Simulation summary

Calculations on B2 MnPd (space group Pm-3m) (sheared by +1.8% between the [110] and [001] axes) with rVV10 (remark: not the ground state; doubtful) yield an average band velocity magnitude at E_F of 4.781 10⁵ m/s.